First-principles data

According to DFT-r2SCAN, MgTi2ON2 (P4/nmm) has a formation energy per atom of -2.24 eV/atom.
According to DFT-r2SCAN, the Mg5RhPd5Pb(001) surface (Pmmm) (remark: on (001), next to Pd) has a r2SCAN activation energy for dissociation of adsorbed H2S of 0.31 eV, a r2SCAN activation energy for H2S dissociation from the gas phase of 0.10 eV, an energy of dissociatively adsorbed H2S with adjacent fragments, using the r²SCAN functional of -0.16 eV and a transition-state energy ETS for dissociative adsorption of H2S (r²SCAN) of 0.1 eV.
At the DFT-r2SCAN level, the Ti4V2Ga2Ge4C3(001) surface (C2) shows a surface energy of 0.34 J m-2.
According to r²SCAN+U, Mg3VO4 (Cmmm) has a ρ_calc of 4.10 g/cc and a formation energy ΔEcp relative to the most competing phases of 6 meV per atom.
At the HSE06 with spin-orbit coupling where it matters, averaged at 300 K, over all directions level, Cu3Ga3Si5P8S4 (P1) shows a HSE06 mean hole effective mass mh* of 0.91 m_0.
According to DFT-r2SCAN, the ZrGa2(11-20) surface (P63/mmc) has a work function φ of 4.35 eV.
According to r²SCAN+rVV10, Mg2RhGa (P63/mmc) has a cell volume per atom of 17.3 A^3/atom.
According to DFT-r2SCAN, Sm3Ni4Si4I (I-4m2) has a cell volume per atom of 19.4 A^3/atom.
According to the study of adsorption in HSE06+D4 (starting from r²SCAN's structures), the HfSiAs(001) surface (P4/nmm) has a HSE06+D4 adsorption energy of hydrogen of -0.47 eV, an OH adsorption energy (HSE06+D4) of 0.12 eV and an E_ads(H) − E_ads(OH) (HSE06+D4) of -0.60 eV.
According to DFT-r2SCAN, Ra2OsO6 (P-3m1) has a ρ_calc of 8.92 g/cc, a formation energy ΔEcp relative to the most competing phases of -104 meV per atom and a cohesive energy of 5.18 eV/atom.
According to r²SCANh, beta-BaZn2As2 has a calculated min. direct gap of 0.98 eV, a ρ_calc of 6.02 g/cc and a formation energy ΔEcp relative to the most competing phases of 25 meV per atom.
According to r²SCAN+rVV10, the (210) surface plane of AgI (silver iodide) (P4/nmm) (remark: perhaps lowered by a distortion) has a surface energy of 0.28 J m-2.
At the r²SCAN+D4 level, the (1-11) surface of Ag8C31N24S (P1) shows a surface energy of 0.27 J m-2.
At the DFT-PBEsol level, Ti2Co (Fd-3m) shows an incompressibility of 163 GPa.
At the DFT-r2SCAN level, the B2 osmium monosilicide(100) surface shows a work function φ of 4.61 eV.
At the r²SCAN+rVV10 level, HfGeTe (P4/nmm) shows a formation energy per atom of -0.77 eV/atom.